crystal; space group; system; functional; remark; result
anatase titanium dioxide; -; substitutional Ni impurity at the Ti site, net magnetization 0 μB (q = 0), 1 μB (q = -1); r²SCAN; "the same atoms are lower as another defect; the host also self-traps holes; such energies were too low in their lab check"; "vertical emission energy for radiative capture of a hole by the defect in charge state -1 0.23 eV; E_abs for hole photoemission to the valence band from q = 0 (vertical) 1.76 eV"
CuAl; C2/m; interstitial F next to a vacancy of Cu, vacancy on the 2a Cu site, cell with β = 125°; RPBE + defect scattering theory; not checked against measurements; direction-averaged residual resistivity per atomic percent in the dilute limit 9.04 μΩ cm per at.%
VN (vanadium nitride); P-6m2, no. 187; Mo diffusion via vacancies, V-site substitutional–vacancy pair, vacancy also on the V site; RPBE on r²SCAN geometries; not checked against measurements; solute–vacancy binding energy (positive = attractive) 0.42 eV
Ta–O bond-breaking reaction in the etching of Ta2O5 by aqueous HF2⁻ with NH4⁺, modeled by the TaO(OH)2-OTaO(OH)2 cluster; -; extra explicit H2O: 3, etchant: 1 mol/L, preassociated, pathway: metal binds incoming ligand first; ωB97M-V/SMD//B3LYP-D4; "this method missed its lab check; includes the metal's uptake of water; the metal may hold too few waters; forms with a further bridge, which can be much lower, were left out"; "relative Gibbs energy of the pre-reactive complex (25 °C, separated reactants as zero) -68.7 kJ/mol; free energy of intermediate 1 (bond not yet cleaved, new ligand other than water bound to the metal) at 25 °C with respect to the separated reactants -133.7 kJ/mol; G_rel of the 3rd TS (2 H transfers, T = 25 °C, separated reactants as reference) -108.0 kJ/mol; third-intermediate free energy relative to infinitely separated reactants (non-water ligand added to the metal, bond still intact, T = 25 °C) -146.2 kJ/mol; ΔG of the product complex vs. separated reactants (25 °C) -132.1 kJ/mol"